Calculated properties

1. HgMg2O3 [P2/m, #10]: MACE-MPA-0 (machine-learned potential) formation energy -1.82 eV per atom
2. BPt6V2 [Fm-3m, #225]: DFT-PBEsol formation energy -0.30 eV per atom
3. Pt3Zr2 [I4/mmm, #139]: DFT-r2SCAN formation energy -1.16 eV per atom
4. CrMo2NPt [P4/mmm, #123]: DFT-PBEsol formation energy -0.38 eV per atom
5. F6H8N2Ti [P-3m1, #164]: r2SCAN+D3(BJ) formation energy -1.82 eV per atom
6. LaLuSe3 [Pnma, #62]: DFT-HSE06 formation energy -2.19 eV per atom
7. Cu2GeTe3 (copper germanium telluride) [Imm2, #44]: PET-OMAD-S (machine-learned potential) formation energy -0.04 eV per atom; vs measured: Cu2GeTe3 (phase not stated): formation enthalpy = -92 kJ/mol (298 K, EMF)
8. KScSe2 [P3m1, #156]: PET-OMAD-S+D3(BJ) (machine-learned potential) formation energy -1.54 eV per atom
9. Hf4MgN5 [I4/m, #87]: MACE-MPA-0 (machine-learned potential) formation energy -1.71 eV per atom
10. AuCuNNi2 [P4/mmm, #123]: PET-OMat-S (machine-learned potential) formation energy -0.01 eV per atom
11. Ir5Al6 [Immm]: DFT-PBEsol formation energy -0.87 eV per atom
12. L12 Pt3Zr: DFT (LDA) formation energy -1.07 eV per atom; vs measured: Pt3Zr (P63/mmc): formation enthalpy = -552 kJ/mol (298 K)
13. PdSnBiSb [Pm]: DFT-r2SCAN (remark: doubtful: it includes the strain energy of another functional's geometry) formation energy 0.01 eV per atom
14. Nb2Ru [I4/mmm, #139]: DFT-HSE06 (remark: doubtful: it includes the strain energy of another functional's geometry) formation energy -0.32 eV per atom
15. Bi2CsNaO12Ti4 [Amm2, #38]: LAK (remark: doubtful: it includes the strain energy of another functional's geometry) formation energy -2.66 eV per atom
16. AgI4Ni [C2, #5]: DFT-r2SCAN (remark: doubtful: it includes the strain energy of another functional's geometry) formation energy -0.32 eV per atom
17. KNa4Br5 [Immm]: AM05 formation energy -1.61 eV per atom
18. O5SnW [C2, #5]: optPBE-vdW (remark: doubtful: it includes the strain energy of another functional's geometry) formation energy -2.02 eV per atom
19. AuCuNi2Sn4 [P-3m1, #164]: DFT (LDA) (remark: doubtful: it includes the strain energy of another functional's geometry) formation energy -0.25 eV per atom
20. Cd2Zn2Hg2S3Se3 [P1], P1 order with 50% unlike pairs: DFT-PBEsol formation energy -0.48 eV per atom
21. GeIn4P2Te [I-42m, #121]: DFT (LDA) formation energy -0.13 eV per atom
22. Hg2MgSe4Zn [Aem2, #39]: DFT-PBEsol formation energy -0.56 eV per atom
23. BiGaNi2O6 [R3, #146]: DFT (LDA) formation energy -1.26 eV per atom
24. LuO6Sc3 [R-3, #148]: DFT-HSE06 formation energy -3.67 eV per atom
25. In2Si5 [R-3m, #166]: DFT-r2SCAN formation energy 0.52 eV per atom
26. MgZn4STe4 [I-4m2]: DFT-PBEsol formation energy -0.52 eV per atom
27. Al5Co2Ir2Ni [P-1, #2]: SOGGA (remark: doubtful: it includes the strain energy of another functional's geometry) formation energy -0.73 eV per atom
28. Al4Ca2LiZn3 [P-4m2, #115]: r2SCAN+rVV10 formation energy -0.24 eV per atom
29. CoFeNi3 [Imm2, #44]: PET-OMat-S (machine-learned potential) formation energy -0.04 eV per atom
30. CuBSeS [P-4]: SCAN+rVV10 (remark: doubtful: it includes the strain energy of another functional's geometry) formation energy -0.33 eV per atom
31. CoNbPt2 [P4/mmm, #123]: DFT (LDA) (remark: doubtful: it includes the strain energy of another functional's geometry) formation energy -0.51 eV per atom
32. NiSb4Te7 [P-3m1, #164]: r2SCAN+rVV10 formation energy -0.08 eV per atom